1. the reaction Co(tmeda)Cl2* + SiI3* → Co(tmeda)Cl* + SiClI3* on Co/Si-terminated CoSi(100), tmeda: tetramethylethylenediamine: harmonic transition-state theory on optB88-vdW//rev-vdW-DF2 (remark: the same calculation in rev-vdW-DF2 missed its lab check on barriers; close to its periodic image, so may depend on the cell's size; the barrier may be too low, as DFT didn't follow the whole path; the barrier may be far too high, as the path may not begin at the reactant's lowest pose) log10 of the forward rate constant in s⁻¹ (200 °C, per site at unit coverages) -4.1, log10 of the forward rate constant in s⁻¹ (300 °C, per site at unit coverages) -0.9, log10 of the forward rate constant in s⁻¹ (400 °C, per site at unit coverages) 1.3
2. Si at the (11-24)[1-100] symmetric tilt grain boundary in hcp Ru, solute coverage 1.55 atoms/nm²: r2SCAN meta-GGA (remark: this method missed its lab check) segregation energy from its most stable site in bulk Ru (negative if bound) (most stable site) -1.17 eV
3. insertion channel of the gas-phase SiCl₂ + NbCl₅ reaction leading to Nb(SiCl₃)Cl₄: r2SCAN-D4//ωB97X-D3(BJ) (remark: the same calculation in ωB97M-V missed its lab check on transition metals' reaction enthalpies) reaction enthalpy at 298 K -138.4 kJ/mol
4. methylated amorphous SiO2 (a model of SiOCH), with 2.8 Si-CH3 and 1.4 OH per nm², carrying the product of O-H* + Ru(dmbd)(CO)3 → O-Ru(CO)3(dmbd·H)*, reaction Ru(CO)3(dmbd·H)* + H2 → RuH(CO)3* + dmbd·H2, slab cell with a surface area of 1.45 nm²: optB88-vdW//r2SCAN+rVV10 (remark: not checked against measurements; a higher saddle may lie on the way; one patch of a glass that a learned potential made; the slab may have a lower form) activation barrier (from the adsorbed state) 1.09 eV, transition-state energy (relative to the separated reactants) 0.98 eV